compound & case & functional & result \\
\hline
4H-SiC & substitutional Ru on the C site (RuC), on the 2a site with 4 Si neighbours at a mean 1.89 Å & DD-RSH-CAM & nearest-neighbour distance d$_{NN}$ of Ru (neighbour: Si), charge -1 2.18 Å; distance of the Ru atom from the lattice site, charge -1 0.54 Å; nearest-neighbour distance d$_{NN}$ of Ru (neighbour: Si), charge -2 2.20 Å; distance of the Ru atom from the lattice site, charge -2 0.62 Å \\
zinc-blende Ge$_{0.5}$Si$_{0.5}$ & Ru interstitial (Ru$_\text{i}$) & r2SCAN meta-GGA & nearest-neighbour distance d$_{NN}$ of Ru (neighbour: Si), charge 0 2.42 Å \\